{"formula": "CoNiCu2", "sg": "P3m1", "case": "Al substituting for Ni (next to 6 Cu and 6 Ni), 12.5% Al", "xc": "HSE06", "remark": "doubtful: the cell isn't fully relaxed", "density of states within about 0.4 eV of the Fermi level [states/eV per atom]": 0.298, "spin polarisation near the Fermi level [%]": -5.83, "net spin moment of the cell [μB]": 19, "largest spin moment on one atom [μB]": 2.136}
{"formula": "BaMgS2O8", "sg": "R-3", "case": "neutral Ba vacancy, 48-atom cell", "xc": "r²SCAN", "net spin moment of the cell [μB]": 2, "largest spin moment on one atom [μB]": 0.109}
{"formula": "TaPt9Cu2", "sg": "P4/mmm", "xc": "HSE06", "density of states within about 0.4 eV of the Fermi level [states/eV per atom]": 0.657}
{"formula": "La2Ir2Pt2P3", "sg": "I-4m2, No. 119", "case": "(100) face, 4.1 Å slab", "xc": "r2SCAN+SOC", "remark": "doubtful: it includes the strain energy of another functional's geometry", "surface energy [J/m2]": 1.50}
{"formula": "B6PAs3Sb2", "sg": "P3m1, No. 156", "case": "neutral interstitial O atom (O_{i}), supercell size: 48 atoms, reference: pure elements", "xc": "r²SCAN", "formation energy [eV]": -1.95}
{"formula": "Sr2ZnAsBi", "sg": "Cmc21, No. 36", "xc": "r²SCAN", "hole mass (harmonic mean over directions) [m_e]": 0.149}
{"formula": "Pb2CdTe3", "sg": "Immm", "case": "(001) surface, 19.9 Å film", "xc": "WC", "computed band gap [eV]": 0.20}
{"formula": "Mn2AuN", "sg": "R-3m, No. 166", "case": "(11-20) face, 5.7 Å slab", "xc": "PET-OMat-S (machine-learned potential)", "surface energy [J/m2]": 1.41}
{"formula": "Ta4RuRh3Ga2Al2", "sg": "Imm2, No. 44", "xc": "r²SCAN", "density of states within about 0.4 eV of the Fermi level [states/eV per atom]": 0.430, "shear modulus (Hill average) [GPa]": 67.33, "Young's modulus (Hill average) [GPa]": 182.8, "energy of mixing from Ta2Rh2GaAl and Ta2Ru2GaAl in the P-6m2 structure [meV/atom]": -12.40, "Poisson's ratio (Hill average)": 0.357, "longitudinal speed of sound in a polycrystal [km/s]": 4.993}
{"formula": "L12 PdCu3", "case": "Cr on the Cu site (Cr_{Cu}), 1/24 substitution", "xc": "PBEsol+DMFT", "largest lasting moment of a d shell in the paramagnet [μB]": 4.207, "largest instantaneous moment of a d shell [μB]": 4.304}
{"formula": "Ag5Al3", "sg": "C2/m, No. 12", "case": "(100) face, 9.2 Å slab", "xc": "r²SCAN", "surface energy [J/m2]": 0.89}
{"formula": "Ta3Mn", "sg": "Pm-3n, No. 223", "case": "neutral missing Mn atom (V_{Mn}), 32-atom supercell, Mn-rich conditions", "xc": "MACE-MPA-0 (machine-learned potential)", "formation energy [eV]": 2.82}